Computed values

Compound  System  Method  Mean Mo-Mo anchoring bond length, pre-kick [Å]  d(Cl–Mo) for the bond to the surface before the kick [Å]  Intragroup Mo-Cl bond length before the kick [Å]  Group Bader charge q_Bader before recoil [e]  q_Bader of the kicked Mo (before the kick) [e]  Mean Bader charge on the bonded Mo neighbors before the kick [e]
(100) surface of molybdenum, initially bare, with 5.1 chlorine atoms added per square nanometer  recoil ejection of MoCl from the surface, kick along the outward normal to the group MoCl as a whole with ligands that it shared with its neighbours, which has 9 Mo-Mo and 1 Cl-Mo bonds to the surface and whose Mo lies 2.12 Å below the highest atom, 0.79 nm² cell at 0 K  r²SCAN  2.96  2.49  2.49  -0.35  0.24  0.12